We ran a calculation of effective masses (r2SCAN on HSE06's structure, without spin-orbit coupling) on Ba7Mo4O19 (C2/m) and found that its holes' distance to the next band at their edge is 0.12 eV. When SbSe2 (C2/m) is calculated with a calculation of effective masses (r2SCAN on HSE06's structure, without spin-orbit coupling), the holes' distance to the next band at their edge is 0.21 eV. We ran a calculation of effective masses (r2SCAN on HSE06's structure, without spin-orbit coupling) on strontium orthovanadate (R-3m) and found that its holes' distance to the next band at their edge is 0.00 eV. We ran a calculation of effective masses (r2SCAN on HSE06's structure, without spin-orbit coupling) on Hf3O8Sn (P1) and found that its holes' distance to the next band at their edge is 0.33 eV.